ZnBeS2 (space group R3m); r2SCAN; E_hull 51 meV atom⁻¹; cohesive energy (E_coh) 3.85 eV atom⁻¹; calculated density 3.39 g/cc
RePOCl8 (space group Pnma); r2SCAN+rVV10; number of electrons in occupied 5d states per Re atom 4.8; mean energy of the filled rhenium 5d states measured from the valence band edge -3.84 eV; number of electrons in occupied 3p states per P atom 1.4; mean energy of the filled phosphorus 3p states measured from the valence band edge -7.19 eV; number of electrons in occupied 2p states per O atom 4.9; mean energy of the filled oxygen 2p states measured from the valence band edge -5.12 eV
K3Tl2PtO6 (space group C2/m); r2SCAN; N(EF) with SOC 0.32 per eV per atom
AgCuZnSnSe4 (space group I-4); r2SCAN+rVV10; ΔEf -0.4 eV atom⁻¹
ScNi2Au (space group P4/mmm); r2SCAN (remark: metallic, and in good metals electrons carry most of the heat); Pugh ratio (K/G) 2.21; longitudinal acoustic velocity 4.94 km s⁻¹; S-wave velocity VS 2.62 km s⁻¹; average acoustic velocity 2.93 km s⁻¹; Debye temperature θD 362 K; minimum lattice thermal conductivity κ_min 0.97 W/(m·K)
PbMgHgF6 (space group P-31c); r2SCAN; distance between the nearest magnesium and fluorine atoms 1.99 Å; distance between the nearest mercury and fluorine atoms 2.31 Å; distance between the nearest lead and fluorine atoms 2.47 Å
LiYCoF6 (space group P4_2nm); r2SCAN+U; number of electrons in occupied 4d states per Y atom 0.9; mean energy of the filled yttrium 4d states measured from the valence band edge -4.31 eV; number of electrons in occupied 3d states per Co atom 7.1; mean energy of the filled cobalt 3d states measured from the valence band edge -2.05 eV; number of electrons in occupied 2p states per F atom 5.7; mean energy of the filled fluorine 2p states measured from the valence band edge -3.66 eV
MnB2 (space group Immm); r2SCAN; real permittivity ε′ at 633 nm 15; imaginary part of the dielectric constant at a wavelength of 633 nm 17
Eu4Re6O19 (space group I23); r2SCAN; plasma energy 0.95 eV; √⟨v_F²⟩ 0.67 ×10⁵ m/s; figure of merit ρ0λ 63.4 ×10⁻¹⁶ Ω m²; current spin polarization -62 %
TiF3 (space group C2/c); r2SCAN+U; E_hull 0.0 meV atom⁻¹; calculated density 3.15 g/cc; vs observed: TiF3 (hexagonal, R-3c): density = 2.98 g/cm³ (298 K)
Rb3Mg2NpS6 (space group C2/m); r2SCAN+rVV10 shifted to the HSE06 gap; refractive index at 589 nm normal to the ab plane 2.29; refractive index at 589 nm in a direction 18° from the a axis 2.47; refractive index at 589 nm for light polarized at 18° to b 2.54
ZrCo6As4 (space group P-6m2); r2SCAN; plasma energy 1.54 eV; √⟨v_F²⟩ 1.83 ×10⁵ m/s; figure of merit ρ0λ 43.0 ×10⁻¹⁶ Ω m²; lowest free-carrier plasma energy 1.10 eV; maximum plasma frequency 2.17 eV; product of bulk resistivity and mean free path (ρ0λ) along the optimal axis 23.4 ×10⁻¹⁶ Ω m²